| formula | space group | theory | result |
|---|---|---|---|
| Ge5Sn3C6 | Cm, no. 8 | HSE06 | density of states within about 0.4 eV of the Fermi level 0.160 states/eV per atom |
| Cr3WCu4Al4 | I4mm, no. 107 | r2SCAN | density of states within about 0.4 eV of the Fermi level 0.408 states/eV per atom; highest zone-centre vibration of the computed cell 353.3 cm⁻¹; energy of mixing from CrCuAl and WCuAl in the P4/nmm structure 10.22 meV/atom |